Simulation summary

At the HSE06 on r²SCAN geometries level, a Ga atom (bonded to 4 O at 1.83 to 1.91 Å) (the 2nd highest in coupling of 3 such) in amorphous In-Ga-Zn-O (In:Ga:Zn = 1:4:1) (defect-free quenched configuration #8) (remark: such values missed their lab check; a learned potential made the glass) shows a ⁷¹Ga QCC (C_Q) of 11.3 MHz.